bare Ru(0001), reaction CoCp(CO)2 → Co(C5H5)(CO)* + CO* (CoCp(CO)2 = dicarbonyl(cyclopentadienyl)cobalt) at a full inhibitor layer of aniline (bound by aniline → C6H6N* + ½ H2; 1.9 per nm²), less one molecule per cell,, 1.57 nm² cell; optB88-vdW//r2SCAN+rVV10 (remark: not checked against measurements); saddle-point energy relative to the isolated reactants: -3.05 eV; Ea from the adsorbed state: 0.26 eV; energy change of reaction from isolated reactants to adsorbed products: -3.78 eV
a free-standing (201) film of 3 cation layers cut from antipolar orthorhombic (Pbca) ZrO2, indexed on a 10.1 × 5.3 × 5.1 Å cell, bare; r2SCAN+rVV10 (remark: not checked against measurements; the film left that phase as it relaxed, and what it became depends on the search); ⟨q_Bader⟩ of cations in cation layer 1 (surface layer = 1, average of both faces): 2.60 e; ⟨q_Bader⟩ of cations in cation layer 2 (surface layer = 1, average of both faces): 2.65 e
dissociative electron attachment to gas-phase ZrF(OH)2 producing ZrF(OH)⁻ and OH; CCSD(T)//ωB97X-D3(BJ) (remark: not checked against measurements); thermochemical onset at 0 K: 4.85 eV
gas-phase dissociative ionization e⁻ + PMe2Ph → PMe2 + Ph⁺ + 2 e⁻; B2GP-PLYP-D3(BJ)//ωB97X-D3(BJ) (remark: not checked against measurements); thermochemical onset at 0 K: 11.75 eV
gas-phase reaction BMeF2 → BMeF + F; a collision-limit estimate on ωB97M-V//PBE0-D3(BJ) (remark: not checked against measurements); upper limit of log10 k∞ (k∞ in s⁻¹) at 200 °C: -62.1; upper limit of log10 k∞ (k∞ in s⁻¹) at 300 °C: -48.2; upper limit of log10 k∞ (k∞ in s⁻¹) at 400 °C: -38.5
amorphous In-Ga-Zn oxide (In:Ga:Zn = 2:1:1), In atom (bonded to 5 O; 3.94 Å from the defect) at interstitial H (charge -1; as a hydroxyl; nearest metals Zn at 2.4 Å, Ga at 2.9 Å, In at 2.9 Å, In at 2.9 Å and In at 3.0 Å); r2SCAN (remark: not checked against measurements; a learned potential made the glass; it may ionize in a larger cell; metals trap two of the electrons, and in HSE06 such forms are almost never as stable as charge +1; without the cell's charged background, about 0.2 eV higher per unit of positive charge; with the core hole its sign may differ); initial-state In 1s core-level shift (CLS) from the mean In binding energy in the defect-free film: 0.32 eV; initial-state indium 1s core-electron binding energy minus that of the same atom without the defect: 0.06 eV
amorphous In-Ga-Zn oxide (In:Ga:Zn = 4:2:3), O atom (neighbours Zn at 2.02 Å (which has 4 O), Zn at 2.07 Å (4 O), In at 2.16 Å (4 O), In at 2.19 Å (5 O); 2.82 Å from the defect) at an O vacancy (charge +1; the missing O was bonded to 2 In and 2 Zn; nearest metals In at 2.0 Å, Zn at 2.2 Å, Zn at 2.6 Å, In at 3.2 Å and In at 3.5 Å); LAK on r2SCAN geometries (remark: not checked against measurements; a learned potential made the glass; it may ionize in a larger cell; this form is never the stable one in HSE06); isotropic ¹⁷O hyperfine constant a_iso: -105 MHz; smallest-magnitude ¹⁷O A-tensor principal component: -94.0 MHz; intermediate-magnitude principal value of the ¹⁷O hyperfine tensor: -94.0 MHz; largest-magnitude principal component of the oxygen-17 hyperfine interaction: -128 MHz
Sn-doped rutile TiO2 (1 Sn replacing Ti in 8 formula units), single-domain (101) thin film with in-plane lattice fixed to that of RuO2, P-1 structure, axes as in undistorted rutile, 0 K, constant-strain conditions; LDA (remark: the same calculation in r2SCAN+rVV10 missed its lab check; functionals disagree on whether it's polar; for one orientation of the dopants; undoped rutile TiO2 comes out much too soft); secant permittivity along the film normal between ±1 MV/cm: 176; change in out-of-plane polarization from 0 to 1 MV/cm: 15.47 μC/cm2; out-of-plane Wst at 1 MV/cm: 6.71 J/cm³
Pb2ZrTiO6 (space group R3m), Ru on Ti's site; HSE06 (remark: less sure for a partly filled d or f shell; the host's gap is unsure); (0/+1) level relative to the valence band maximum: 1.50 eV; (0/+1) level's depth below the conduction band minimum: 2.43 eV; (−1/0) level relative to the valence band maximum: 2.09 eV; (−1/0) level's depth below the conduction band minimum: 1.83 eV; (−2/−1) level relative to the valence band maximum: 2.74 eV; (−2/−1) level's depth below the conduction band minimum: 1.18 eV
amorphous In-Zn-O with In:Zn = 1:1, O atom (bonded to 3 In and 1 Zn; 3.14 Å from the defect) at interstitial H (charge -1; as a hydroxyl; nearest metals In at 2.6 Å, In at 2.6 Å, Zn at 2.7 Å, In at 2.7 Å and Zn at 2.7 Å); LAK on r2SCAN geometries (remark: such values missed their lab check; a learned potential made the glass; the structure isn't a minimum in HSE06; it may ionize in a larger cell; metals trap two of the electrons, and in HSE06 such forms are almost never as stable as charge +1; includes a lasting rearrangement of the glass); nuclear quadrupole coupling constant C_Q of ¹⁷O: 2.11 MHz
NbPtGe (space group Pnma), r2SCAN structure, axes b < a < c; HSE06 + Boltzmann transport with a constant mean free path (remark: not checked against measurements); [ρ(B) − ρ(0)]/ρ(0) (orbital, B ⊥ J, mean of three axes, Bλ = 100 T nm): 2.7 %; [ρ(B) − ρ(0)]/ρ(0) (orbital, B ⊥ J, mean of three axes, Bλ = 1000 T nm): 77 %; orbital LMR at B × MFP = 100 T nm (mean of three axes): 2.0 %; orbital LMR at B × MFP = 1000 T nm (mean of three axes): 40 %
α-cristobalite SiO2(101) with a single-silanol surface concentration of 4.9 × 10¹⁴ cm⁻², reaction O-SiH2(NEt2)* + H → O-SiH2(NEtCHMe)* + H2 (hydrogen abstraction by a radical; following O-H* + SiH2(NEt2)2 → O-SiH2(NEt2)* + HNEt2; the grafted Si is bonded to one O of the surface), simulation cell of area 1.63 nm²; HSE06-D3(BJ)//r2SCAN+rVV10 with a CCSD(T) cluster correction (remark: not checked against measurements); final-state energy with the by-product desorbed, referenced to the isolated reactants: -0.37 eV; reaction energy ΔEr before product desorption, referenced to the separated reactants: -0.41 eV; desorption energy of the gas-phase product: 0.04 eV
aluminum nitride (AlN), (Hf_{Al} + N_{i}) complex, charge -2, Cs symmetry, local vibrational mode: the highest of 3; PBEsol at r2SCAN's lattice; harmonic wavenumber for a supercell of 72 lattice sites with single-k-point sampling: 1044 cm⁻¹
a stack of MoSe2, WSe2 and WSe2 (bottom to top) in AbA CaC BcB stacking, sites lettered from the bottom, anions in capitals, strained to a common lattice; HSE06 on r2SCAN+rVV10 geometries (remark: not checked against measurements); calculated band-gap energy: 1.6 eV
bare Rh(111), surface Rh atom (bonded to 9 Rh, and to 2 Si of the adsorbate; 0.2 Å above the adsorbate-free surface's top heavy atom) beside reacted Si2Cl6 (split into 2 × Cl2Si (on Rh) and 2 × Cl (on Rh)), coverage 1.01 per nm²; RPBE ΔSCF on r2SCAN+rVV10 geometries (remark: its lab check passed, but had no case like this; other products may be lower); Fermi-referenced Rh 3d5/2 XPS binding energy calibrated to a single measured peak: 307.36 eV; Rh 3d5/2 binding energy shift relative to the substrate peak: 0.14 eV
bixbyite In2O3 (space group Ia-3), F on O's site next to Mg on In's site, in its lowest form at each charge; HSE06 (remark: the supercell may bias an open shell's anisotropy; not checked against measurements); (+1/0) charge transition level above the VBM at -1.5% hydrostatic volume change: 0.325 eV; (+1/0) charge transition level above the VBM at +1.5% hydrostatic volume change: 0.378 eV; thermodynamic transition level +1/0 above the valence band edge for -2% biaxial strain on (001), in the most stable defect orientation: 0.358 eV; thermodynamic transition level +1/0 above the valence band edge for +2% biaxial strain on (001), in the most stable defect orientation: 0.378 eV; CTL (+1/0) from the valence band edge at -1% strain, [110] uniaxial loading, most favourable orientation: 0.344 eV; CTL (+1/0) from the valence band edge at +1% strain, [110] uniaxial loading, most favourable orientation: 0.355 eV